DFT (r2SCAN) predicts that Ni47PdCu16 (space group I4/mmm) has a density of 9.35 g/cm³, an energy above competing phases of 61 meV/atom, a cohesive energy of 4.40 eV/atom and a states at Fermi level of 0.81 per eV per atom.
DFT (r2SCAN) predicts that Ti$_{2}$PbO$_{6}$ (space group C2/m) has a density of 6.10 g/cm³, an energy above competing phases of 17 meV/atom and a cohesive energy of 5.77 eV/atom.
DFT (r2SCAN) gives Al$_{4}$Tb$_{2}$Ba$_{6}$O$_{15}$ (space group P2/c) a density of 5.79 g/cm³ and an energy above competing phases of -35 meV/atom.
r2SCAN+rVV10 gives In$_{2}$Ba$_{3}$O$_{6}$ (space group I4/mmm) a density of 6.49 g/cm³, an energy above competing phases of -20 meV/atom and a cohesive energy of 5.12 eV/atom.